| Compound | Space group | Case | Functional | Remark | Result |
|---|---|---|---|---|---|
| Cd2Zn2S3Te(11-20) | No. 156 | 4.0 Å film | PBEsol+D3 | doubtful: it includes the strain energy of another functional's geometry | γ_surf 0.46 J/m^2 |
| Heusler Co2MnGa(110) | No. 225 | 6.0 Å film | GGA-PBEsol | - | net spin moment 1.12 μB/atom |
| Bi2Sb4Se6Te3 | No. 12 | - | PBE0@PBE | - | calculated band gap 1.27 eV |
| TiTaO4 | No. 119 | - | GGA-PBE | - | formation energy -2.82 eV atom⁻¹ |
| Cu2InGaO4 | No. 164 | neutral O interstitial, 32-atom cell | GGA-PBEsol | - | largest host-atom relaxation distance 0.273 angstrom |
| Mn2Fe2Pt5Ni7 | No. 3 | - | r²SCAN | - | formation energy -0.32 eV atom⁻¹ |
| Ba2ZrTiO6 | No. 225 | neutral Ti antisite on the Ba site, 30-atom cell | PBE+U | doubtful: the moment doesn't fit the electron count, so bands are partly filled on this k-mesh | net μ_spin per cell 1.875 μ_B; largest local magnetic moment (spin contribution) 1.073 μ_B |
| α-Ta2C | P-3m1 | (10-10) surface, 8.1 Å film | GGA-PBE | - | average nearest-neighbor distance 2.152 angstrom; film thickness measured between the outermost atomic centers 6.760 angstrom; shortest interatomic distance 2.104 angstrom |